Calculated properties

r2SCAN meta-GGA run on low-density a-InGaZnO4 (ρ = 4.75 g/cm³), In atom (bonded to 5 O; 3.77 Å from the defect) at an O vacancy holding two H (charge 0; as two H on metals; the missing O was bonded to 2 In, 1 Ga and 1 Zn; nearest metals In at 2.0 Å, Ga at 2.3 Å, In at 2.5 Å, Zn at 2.5 Å and Zn at 3.4 Å) (remark: not checked against measurements; a learned potential made the glass; with the core hole its sign may differ) finished: initial-state ΔBE(In 1s) vs. the In mean in the defect-free film = -0.45 eV, change in the atom's initial-state In 1s binding energy on introducing the defect = -0.24 eV
B3LYP-D4/C-PCM run on the third transition state in the aqueous cleavage of the Si-O bond of Si(NHSiH3)2(OH)-OSiH3 (a cluster model of silicon oxynitride) by acid hydrolysis with H3O⁺, 3 further explicit waters, etchant at 1 mol/L, associative path; at this point: Si-O forms finished: distance between the central Si and the leaving O = 1.659 angstrom, imag. freq. (abs. value) = 70 1/cm, Si···O distance for the bond being formed = 2.453 angstrom, angle of the bond being formed to the leaving-group bond = 177 deg
r2SCAN with HSE06 band edges run on MgAl2O4 spinel, Cu replacing Mg (Cu_Mg) (remark: such peaks were too low in GaN; this method missed its lab check on levels) finished: luminescence peak if a centre of charge -1 captures a hole radiatively = 3.13 eV
r2SCAN meta-GGA run on polar Pca2₁ phase of ZrO2 with 3.12 cat.% Mg and compensating vacancies on 1.56% of O sites, (111) film, +3% biaxial strain, Zr31MgO63 SQS cell, single domain, axis 1 = long axis, axis 3 ∥ P (fluorite reference) (remark: not checked against measurements; the polar phase is strongly distorted) finished: d33,f along the film normal = 9.14 pm/V
r2SCAN ΔSCF on r2SCAN+rVV10 geometries run on gaseous 2-dimethylaminoethanol (Hdmae), O atom (bonded to H and C), isolated molecule finished: O 1s core ionization energy (vacuum-level reference, calibrated using one measured peak) = 538.11 eV, O 1s core-level shift with respect to O bound to 2 H atoms in gaseous H2O = -1.79 eV, initial-state term of ΔE_B(O 1s) relative to O attached to 2 H in H2O gas = -0.53 eV, core-hole screening part of the O 1s CLS relative to O coordinated to 2 H in an isolated H2O molecule = -1.26 eV
DD-r2SCAN run on β-Si3N4, Tc replacing Si (Tc_Si), most stable configuration of each charge state (remark: not checked against measurements) finished: E(0/-) - E_VBM = 3.69 eV, dε(0/-1)/dP, referenced to the VBM = 6 meV/GPa, d(E_C − E_T)/dp, 0/-1 level = 8 meV/GPa
DD-PBE0 on HSE06 geometries run on zinc-blende SiGe (space group F-43m, No. 216), C–vacancy defect pair (C_Si–V_Si), an ordered alloy, charge +1, spin 1/2, about Cs symmetry, nucleus: Si with 4 Ge at 2.40 to 2.41 Å, 6.12 Å from the atom with the most spin, mean of 2 alike (remark: sensitive to the k-mesh) finished: ∫(ρ↑ − ρ↓) dV over the atom's Voronoi cell = 0.013 electrons
DD-PBE0 run on one Cl atom replacing one O atom in amorphous Ga-Zn oxide (Ga:Zn atomic ratio 1:1), O site with bonds to Ga (1.84, 1.86 Å) and Zn (1.94 Å) before defect formation, ε_F at the CBM, μ = ½E(Cl2) and ½E(O2) (remark: a learned potential made the glass; not checked against measurements; one site in one model; includes a lasting rearrangement of the glass) finished: defect formation energy E^f[X^q] for q = -1 = 2.48 eV
LAK run on NaCl-type SnAs (remark: not checked against measurements) finished: resistivity–mean free path product, constant-λ approximation = 9.76 ×10⁻¹⁶ Ω m²
ωB97M-V/SMD//B3LYP-D4 run on OH⁻ attack on a Zr(OH)2F-OZr(OH)3 cluster representing ZrO2 with Zr–O bond rupture in aqueous medium, hydrolytic pathway, 1 M etchant, 3 added explicit waters (remark: this method missed its lab check; includes the metal's uptake of water; the metal may hold too few waters; forms with a further bridge, which can be much lower, were left out) finished: electronic energy of the pre-reaction complex with respect to the separated reactants = -194.4 kJ/mol, transition-state electronic energy for Zr–O bond cleavage relative to separated reactants = -147.3 kJ/mol, electronic energy of the post-reactive complex measured from the reactants at infinite separation = -165.3 kJ/mol
rev-vdW-DF2//r2SCAN+rVV10 run on bare Mo(110) slab, reaction [O]* + MoO2(acac)2 → acac* + [O]MoO2(acac) (MoO2(acac)2 = bis(acetylacetonato)dioxomolybdenum) at a full inhibitor layer of acetic acid (bound by AcOH → C2H3O* + O* + ½ H2; 3.9 per nm²), 1.54 nm² of surface per supercell (remark: not checked against measurements) finished: ΔE, separated reactants → separated products = 2.83 eV
harmonic transition-state theory on RPBE//rev-vdW-DF2 run on bond scission of adsorbed CCO that gives C2* and O* on copper (111) finished: log10 of the rate constant of the forward reaction in s⁻¹ at 200 °C = -24.4, log10 of the rate constant of the forward reaction in s⁻¹ at 300 °C = -18.1, log10 of the rate constant of the forward reaction in s⁻¹ at 400 °C = -13.6, lg(k_rev/s⁻¹) at 300 °C, site-normalised, unit coverages = 0.2
rev-vdW-DF2 run on reaction Ru(acac)2(CO)2* → Ru(acac)(CO)2* + acac* on Ru(0001) precovered with 1.3 acac per nm², 1.59 nm² cell, acac: acetylacetonate (remark: this method missed its lab check on clean surfaces' barriers; the barrier may be too high, as the path starts above the reactants' lowest state; any barrier to entering the layer is left out; the saddle is mainly another motion than the bond's breaking) finished: transition-state energy referenced to the vapour-phase reactant = -1.77 eV
r2SCAN+SOC + Boltzmann transport with a constant relaxation time run on cubic La4CoCd (space group F-43m, No. 216), r2SCAN-relaxed structure (remark: the same calculation in r2SCAN missed its lab check on Hall coefficients for a constant mean free path) finished: initial slope dρ_H/dB of the ordinary Hall resistivity at 295 K (negative if electron-like) = -18.4 ×10⁻¹⁰ m³/C
HSE06 hybrid DFT run on diamond-cubic Ge (space group Fd-3m, No. 227), vanadium interstitial migration, path: the lowest for long-range travel, charge +2 (remark: the same calculation in r2SCAN missed its lab check) finished: lowest eigenvalue of the saddle-point elastic dipole tensor relative to the orientation-averaged ground state (positive for lattice expansion) = 3.5 eV, intermediate principal value of the saddle-point elastic dipole tensor relative to the orientation-averaged ground state (positive = expansive) = 3.5 eV, maximum eigenvalue of the elastic dipole difference P_saddle − ⟨P_gs⟩, with ⟨ ⟩ the average over orientations (positive = expansive) = 4.7 eV
scalar-relativistic r2SCAN run on homonuclear pair of neutral rubidium atoms in isolation, lowest potential curve found, separated-atom asymptote set to zero (remark: not checked against measurements) finished: interaction energy at a separation of 1.3 Å = 71.70 eV, interaction energy at a separation of 1.4 Å = 51.83 eV, interaction energy at a separation of 1.5 Å = 37.55 eV, interaction energy at a separation of 1.6 Å = 27.38 eV, interaction energy at a separation of 1.8 Å = 14.68 eV, interaction energy at a separation of 2 Å = 7.909 eV